Simulation summary

With r²SCAN, we obtain for crystalline Cr on an amorphous HfO2 substrate, with 2 interfacial O atoms per nm² (remark: a learned potential made the glass) a work function of the parted electrode of 4.985 eV and a unrelaxed work of separation of 2.945 J/m².
With r²SCAN, we obtain for crystalline HfZr on an amorphous ZrO2 substrate, with 7 interfacial O atoms per nm² (remark: a learned potential made the glass) a work function of the parted electrode of 3.673 eV and a unrelaxed work of separation of 3.012 J/m².
Calculations on TiSi3 on an amorphous ZrO2 substrate with r²SCAN (remark: a learned potential made the glass) yield a work function of the parted electrode of 4.220 eV and a unrelaxed work of separation of 1.890 J/m².
Calculations on Ta3Fe on an amorphous ZrO2 substrate with r²SCAN (remark: a learned potential made the glass) yield a work function of the parted electrode of 4.017 eV and a unrelaxed work of separation of 3.557 J/m².
With r²SCAN, we obtain for crystalline Ni3Ru on an amorphous HfO2 substrate (remark: a learned potential made the glass) a work function of the parted electrode of 4.940 eV and a unrelaxed work of separation of 1.355 J/m².
Calculations on MnTa on an amorphous ZrO2 substrate with r²SCAN (remark: a learned potential made the glass) yield a work function of the parted electrode of 4.049 eV and a unrelaxed work of separation of 3.563 J/m².
With r²SCAN, we obtain for Ba3Pt on an amorphous ZrO2 substrate (remark: a learned potential made the glass) a work function of the parted electrode of 2.341 eV.
Calculations on crystalline Os3Zn on an amorphous ZrO2 substrate, with 4.5 interfacial O atoms per nm² with r²SCAN (remark: a learned potential made the glass) yield a work function of the parted electrode of 5.656 eV and a unrelaxed work of separation of 1.449 J/m².
With r²SCAN, we obtain for crystalline AlNb on an amorphous Al2O3 substrate, with 4.5 interfacial O atoms per nm² (remark: a learned potential made the glass) a work function of the parted electrode of 4.459 eV and a unrelaxed work of separation of 2.094 J/m².
Calculations on CuIr on an amorphous ZrO2 substrate with r²SCAN (remark: a learned potential made the glass) yield a work function of the parted electrode of 4.385 eV and a unrelaxed work of separation of 1.670 J/m².
With r²SCAN, we obtain for Ru3W on an amorphous ZrO2 substrate (remark: a learned potential made the glass) a work function of the parted electrode of 4.424 eV and a unrelaxed work of separation of 2.267 J/m².
Calculations on crystalline RuW on an amorphous Al2O3 substrate, with 4.5 interfacial O atoms per nm² with r²SCAN (remark: a learned potential made the glass) yield a work function of the parted electrode of 5.250 eV and a unrelaxed work of separation of 2.129 J/m².